{"compound": "cubic ScFe₄Au", "space_group": "F4̄3m, no. 216", "method": "r²SCAN", "density of states within about 0.2 eV of the Fermi energy [states/eV per atom]": 0.677, "spin polarisation near the Fermi level [%]": -68.19, "max. atomic spin moment ms [μB]": 2.686}
{"compound": "tetragonal Au₂AlGaS₄", "space_group": "I4̄, no. 82", "system": "fixed Ag₂AlGaS₄ cell", "method": "r²SCAN", "theoretical Eg^dir [eV]": 0.795}